* COOH* dissociation to CO$_2$* and H* on C54-phase TiSi$_2$(131) with mixed Si/Ti termination (indexed with a < b < c): harmonic transition-state theory on rev-vdW-DF2 (remark: this method missed its lab check on barriers) log₁₀ of the forward rate constant k$_f$ (s⁻¹) at 200 °C 10.0, log₁₀ of the forward rate constant k$_f$ (s⁻¹) at 300 °C 10.5, log₁₀ of the forward rate constant k$_f$ (s⁻¹) at 400 °C 10.9, log₁₀(k_−1/s⁻¹), reverse step, per site with θ = 1 for each reacting adsorbate, T = 300 °C 4.6
* fluorinated m-ZrO$_2$(-111), F areal density 18.0 × 10¹⁴ cm⁻², reaction Zr(CF3COO)* + 3 F* → Zr vacancy + ZrF3(CF3COO)(g) at a top Zr atom (originally bonded to 6 F; already out on the surface, 6.4 Å from its lattice site), for a reconstructed variant of the surface, lateral cell area 1.33 nm²: ωB97M-V//r²SCAN+rVV10 (remark: not checked against measurements; a state may be metastable; the surface has many rebuilt forms, and lower ones may exist; the surface is metastable, as it has a lower form) E$_{des}$ of the etch product 3.21 eV
* stibnite Sb2S3 (Pnma), vanadium (V, which isn't a vacancy) on Sb's site, on the 4c site with 5 S neighbours at a mean 2.70 Å, in the growth that favours it most, with chemical potentials relative to the elements of -2.41 eV for V and 0 eV for Sb: r²SCAN+rVV10 with HSE06 band edges (remark: not checked against measurements) defect formation energy at the valence band maximum (q = -4) 6.88 eV, defect formation enthalpy with the Fermi energy at midgap 0.96 eV
* gas-phase oxidative addition Ir(C2H4)Cp + Cl2 → Ir(C2H4)CpCl2: ωB97X-D3(BJ) q$_{Hirshfeld}$(Ir) in the product 0.26 e
* the product complex of the gas-phase abstraction Ir(acac)3 + OH → Ir(CH3C(O)CHC(CH2)O)(acac)2 + H2O, doublet; acac: acetylacetonate: PBE0-D3(BJ)//ωB97X-D3(BJ) (remark: not checked against measurements) ΔH_298 with respect to the isolated reactants -129.9 kJ/mol
* zirconium at the coincidence-lattice interface between the (001) faces of Cu and TiN, solute on an Cu site, 3.0 Å from the interface, 0.83 nm²/solute, 13:9 matched surface cells, rotated 33.7°, TiN strained by 1.5%/1.5%: r2SCAN (remark: not checked against measurements; an idealized interface, with no sites tried inside the TiN) dopant or impurity segregation energy, bulk Cu substitutional site as zero (negative if trapped) -1.18 eV
* amorphous In-Ga oxide (In:Ga = 1:5), O atom (bonded to 4 Ga; to 3 Ga without the defect; 3.81 Å from the defect) at an O vacancy holding two H (charge 0; as two H on metals; the missing O was bonded to 3 Ga; nearest metals Ga at 2.0 Å, Ga at 2.1 Å, Ga at 2.5 Å, Ga at 3.4 Å and In at 3.5 Å): HSE06 on r²SCAN geometries (remark: such values missed their lab check; a learned potential made the glass) NQCC C_Q for ¹⁷O 2.97 MHz
* β-Ga2O3 (C2/m), Mn on Ga's site, octahedral Ga site, neutral, 4 unpaired electrons, 1e20 defects/cm³, averaged over directions: PBEsol (partly with r²SCAN force constants) + T-matrix and Boltzmann transport (remark: the same calculation in r2SCAN missed its lab check; leaves out scattering by the defect's spin or reorientation; probably a little high, from the phonon mesh) decrease in the lattice contribution to the thermal conductivity at 300 K 4.7 %, excess thermal resistivity at 300 K 2.9 m K/kW
* SiCl adsorbed on Ni-terminated δ-Ni2Si(100) (axes b < a < c) precovered with 3.8 SiCl per nm², A = 1.05 nm²: rev-vdW-DF2 shortest Si-Ni distance (adsorbate Si, surface Ni) 2.20 Å, d$_{min}$(Si_ads-Si_surf) 2.71 Å, Si-Cl bond length of the adsorbed species 2.08 Å
* short-circuited Mo(110)/HfO$_2$(001)/Mo(110) capacitor with a polar Pca2_1 film, 8 cation planes thick, bcc Mo strained to fit the film, abrupt single-domain model, polarization counted from cubic fluorite, with 1/2 O removed for each outermost cation at its top interface, polarized away from the top interface: PBEsol on r²SCAN+rVV10 geometries (remark: not checked against measurements) top-contact Schottky barrier for electrons minus that of the stoichiometric contact -0.21 eV
* reaction [Co(H$_2$O)$_6$]²⁺ + C$_{10}$H$_8$N$_2$ ⇌ [Co(C$_{10}$H$_8$N$_2$)(H$_2$O)$_4$]²⁺ + 2 H$_2$O in aqueous solution, ligand, in any protonation state: 2,2′-bipyridine: PBE0-D3(BJ)/SMD//B3LYP-D4 with 12 explicit outer waters (remark: the same calculation in ωB97M-V/SMD missed its lab check; the method's mean absolute error on like measurements is 3.3 log units) log10 K$_{assoc}$ at T = 25 °C 12.6
* perovskite phase of KNbO$_3$, (110) film, biaxial ε$_∥$ = -2%, SG Amm2, pc axes a ≤ b: PBEsol on r²SCAN+rVV10 geometries (remark: not checked against measurements) mean Born effective charge Z*$_{aa}$ of K 1.17 e, mean Born charge of potassium in the b direction 1.17 e, average c-axis Born charge of potassium 1.15 e, mean Born effective charge Z*$_{aa}$ of Nb 7.72 e, mean Born charge of niobium in the b direction 7.72 e, average c-axis Born charge of niobium 8.96 e
* Si dangling bond with one back bond each to Ge, O and Si near the SiO$_2$/Si$_{0.5}$Ge$_{0.5}$(001) interface (Si$_{0.5}$Ge$_{0.5}$ strained to Si), 0.7 Å into the Si0.5Ge0.5 from interface 2, total charge -1, reaction: Si-H + H in a bond of the channel → bare Si + H2: HSE06 + transition-state theory with a kT/h prefactor (remark: one path at one site in one model; the bonds that change differ from those named; this method missed its lab check) log10 of the ZPE-corrected forward rate constant in s⁻¹ at 125 °C -1.3, log10 of the ZPE-corrected forward rate constant in s⁻¹ at 400 °C 4.7
* GaAs (F-43m), As-core undissociated 60° dislocation with Cu on the Ga site,, Burgers vector 1/2⟨110⟩, line along ⟨110⟩, glide plane (111), core structure: glide set, with a 5/7 ring and a single period, one defect per 16.0 Å of line: r2SCAN d$_{NN}$(Cu), bulk, q = -2 2.35 Å, q_Löwdin(Cu), bulk, defect charge -2 0.74 e
* vacancy-compensated Y-doped Pca2₁ ZrO$_2$, Y on 12.5% of cation sites and vacancies on 3.12% of O sites, film constrained in plane to the (001) net of the polar phase, biaxially strained by +2%, own lowest-energy orientation, alloy modeled by one Zr$_{28}$Y$_4$O$_{62}$ SQS: PBEsol (remark: not checked against measurements; a more distorted form of the stress-free polar phase is lower) energy relative to the polar orthorhombic Pca2_1 film -15.3 meV per formula unit
* monoclinic ZrO$_2$ (P2$_1$/c), C$_{\mathrm{O}}$-N$_{\mathrm{O}}$ complex, charge 0, spin 1/2, on the O site with 4 Zr at a mean 2.21 Å and the O site with 3 Zr at a mean 2.09 Å, about C1 symmetry, nucleus: Zr with 6 O at 2.08 to 2.21 Å and 1 C at 2.46 Å, 3.04 Å from the atom with the most spin: r²SCAN on HSE06 geometries (remark: this charge is never the stable one; the isotropic part lacks core polarization; in a test radical the isotropic part was over 25% off the all-electron value) ⁹¹Zr dipolar hyperfine term T (A∥ = a$_{iso}$ + 2T) -10.0 MHz
* Ru(cyclo[C(CH$_2$CH$_2$)CHCHCHCH])* on Al/Ru-terminated RuAl(110): rev-vdW-DF2 longest Ru-C bond length in the adsorbate 2.29 Å
* amorphous indium-zinc oxide (2:1 In:Zn), In atom (bonded to 4 O and 1 H; to 4 O without the defect; 1.95 Å from the defect) at an O vacancy holding one H (charge -1; as H on metal; the missing O was bonded to 3 In; nearest metals In at 1.7 Å, In at 1.9 Å, In at 2.2 Å, In at 3.3 Å and In at 3.7 Å): r2SCAN (remark: not checked against measurements; a learned potential made the glass; it may ionize in a larger cell; metals trap two of the electrons, and in HSE06 such forms are almost never as stable as charge +1; without the cell's charged background, about 0.2 eV higher per unit of positive charge; with the core hole its sign may differ) initial-state In 1s binding energy relative to the average for indium in the defect-free film 0.49 eV, initial-state contribution to the In 1s binding energy shift, referenced to the same atom with no defect present 0.08 eV
* amorphous multicomponent oxide with In, Ga and Zn cations in a mole ratio of 3:2:1, O atom (bonded to 3 Ga; 2.99 Å from the defect) at an O vacancy holding one H (charge -1; as H on metal; the missing O was bonded to 2 In and 1 Ga; nearest metals Ga at 1.7 Å, In at 1.8 Å, In at 2.2 Å, Ga at 3.1 Å and Ga at 3.4 Å): LAK on r²SCAN geometries (remark: such values missed their lab check; a learned potential made the glass; it may ionize in a larger cell; metals trap two of the electrons, and in HSE06 such forms are almost never as stable as charge +1) NQCC C_Q for ¹⁷O 4.59 MHz
* Nb-segregated Ru(0001)/α-quartz SiO$_2$(0001) coincidence interface, O-terminated, solute coverage 1 atom per 0.82 nm², 13:4 coincidence cell, 13.9° rotation, SiO$_2$ strained -0.9% and -0.9%: RPBE (remark: the same calculation in r2SCAN missed its lab check; an idealized interface, with no sites tried inside the SiO2; may depend strongly on the coverage; the fracture surfaces are metastable; the bare oxygen-rich face may have a lower form) Rice-Wang embrittlement energy per solute atom, signed negative for embrittlers and positive for cohesion enhancers, solute ending up on the Ru fracture surface 1.65 eV
* AlN(0001)-2×2, N adatom structure, H-covered, reaction GeH4(g) + H* → GeH3* + H2(g) (exchange with a surface group; the molecule's H atom bonds to the surface group's H atom, and the rest of the molecule stays on the surface) at a surface N adatom, surface supercell of 1.00 nm²: RPBE//r²SCAN+rVV10 (remark: not checked against measurements) pre-reaction adsorption energy, negative when bound 0.10 eV
* interstitial O in amorphous In-Ga-Zn oxide (In:Ga:Zn = 2:1:1), at a site where it rests at charge 0 as a peroxide ion, with O bonded to In at 2.25 Å, In at 2.34 Å, and O bonded to In at 2.23 Å, In at 2.29 Å, In at 2.30 Å: HISS (remark: a learned potential made the glass; not checked against measurements, and a related check on crystals missed; a single hole may be bound too weakly; one site in one model; includes a lasting rearrangement of the glass) (0/1−) thermodynamic transition level below the conduction band edge 0.62 eV, (1−/2−) thermodynamic transition level below the conduction band edge 1.78 eV, (1−/2−) thermodynamic transition level above the valence band edge 1.26 eV
* the reaction CHC(O)CCHO* + O* → CC(O)CCHO* + OH* on Ir(100): optB88-vdW//rev-vdW-DF2 (remark: not checked against measurements) Δ$_r$E for separately adsorbed species 0.32 eV
* rearranged form of amorphous Si3N4 with NH2 and NH, one impact of a neutral 5 eV H atom, incident along the normal, aimed at a point 0.1 Å from the highest Si atom, on a line that passes 0.60 Å from H 0.7 Å above the top and 0.66 Å from N at the top, slab at 0 K, depths below the host's highest atom, negative above it: r²SCAN molecular dynamics (remark: one trajectory, not a mean; a learned potential made the glass) kinetic energy of the projectile at t = 12 fs 1.96 eV, kinetic energy of the projectile at t = 15.6 fs 1.32 eV, kinetic energy of the projectile at t = 67.9 fs 0.94 eV, kinetic energy of the projectile at t = 123.2 fs 0.32 eV, kinetic energy of the projectile at t = 165.7 fs 0.89 eV, kinetic energy of the projectile at t = 230 fs 1.05 eV